Calculated properties

With rev-vdW-DF2, we obtain for PtSSe (P3m1) (P3m1 order with 38% unlike pairs) (remark: doubtful: it includes the strain energy of another functional's geometry) an energy relative to the P-3m1 ordering with 25% unlike pairs of -3.394 meV atom⁻¹.
With PET-OMAD-S (machine-learned potential), we obtain for MoN2Nb (Pmma) an energy relative to the P-3m1 ordering with 25% unlike pairs of -13.88 meV atom⁻¹.
With DFT (LDA), we obtain for Pt2SSe3 (P3m1) (remark: doubtful: it includes the strain energy of another functional's geometry) an energy relative to the P-3m1 ordering with 25% unlike pairs of -1.294 meV atom⁻¹.
Calculations on HfN4Zr3 (P-3m1) (ordering with P-3m1 symmetry, 12% of pairs unlike) with PET-OMat-S (machine-learned potential) yield an energy relative to the P-3m1 ordering with 25% unlike pairs of 0.753 meV atom⁻¹.